{"formula": "4H-SiC", "sg": "P63mc, no. 186", "case": "H substitutional on C (H_C), 4H polytype, H displaced from the quasi-cubic C site, q = -1", "xc": "GGA-PBEsol", "remark": "from a small supercell, whose images affect the defect strongly; rough, as a distortion around the defect is nearly unstable", "H–Si bond-stretching force constant (closest Si atom among the neighbours of H and of its original site) [eV/Å²]": 6.7, "H–Si bond-stretching force constant k (2nd closest Si among the neighbours of H and of its original site) [eV/Å²]": 4.0, "radial force constant for the 3rd shortest H–Si contact (counting Si atoms neighbouring H or its unrelaxed site) [eV/Å²]": 1.0, "H–C bond-stretching force constant (closest C atom among the neighbours of H and of its original site) [eV/Å²]": 2.1, "k_stretch(H–Si) for the 4th closest Si to H among those adjacent to it or to its initial site [eV/Å²]": 0.7}